orthorhombic Re5Si (Cmmm)
functional: DFT-r2SCAN
lowest optical phonon at the zone centre (negative if imaginary): 42.21 cm⁻¹

monoclinic WSr3O6 (C2/m)
functional: DFT-r2SCAN
volume: 15 Å³/atom

rhombohedral MoCaF6 (R-3m), in the unit cell of SrMoF6
functional: DFT-r2SCAN
mean distance to the nearest neighbour: 2.049 Å
mean distance from the Ca site to its 12 nearest neighbours: 2.737 Å

rhombohedral Y4Ba3O9 (R3), (10-10)-plane biaxial strain: -2%
functional: DFT-PBEsol
volume: 16 Å³/atom

Sn2H7N3O2 (P-1)
functional: SevenNet-l3i5+D3(BJ) (machine-learned potential)
volume: 11 Å³/atom

triclinic CH3N3O2Se (P-1)
functional: r2SCAN+D3(BJ)-ATM
static permittivity: 4

Y3NbO7 (Cmcm), +2.4% biaxial strain in the (001) plane
functional: evGW0@r2SCAN
computed band gap: 5.0 eV

trigonal WTaS2Se2 (P-3m1)
functional: rVV10
energy of formation: -0.8 eV/atom

Nb2WMo (P4/mmm)
functional: DFT-PBEsol
bulk modulus: 243 GPa

monoclinic ZnCd4STeSe3 (C2), under uniaxial strain of +2.4% in the [010] direction
functional: DFT-r2SCAN
lattice constant a: 6.003 Å
lattice constant b: 31.21 Å
lattice constant c: 6.010 Å
density: 5.377 g/cm³
mean distance to the nearest neighbour: 2.594 Å
shortest distance from Cd to its first shell of neighbours: 2.562 Å

cubic Al3Pu (Pm-3m)
functional: HSE12s
remark: not the ground state
volume: 19 Å³/atom

tetragonal GaPt6Ge (I-42m), (001)-plane biaxial strain: +1.6%
functional: DFT-r2SCAN
density of states within about 0.2 eV of the Fermi level: 0.506 states/eV per atom
energy relative to the unstrained cell: 4.585 meV/atom
mean in-plane stress, positive in tension: 3.030 GPa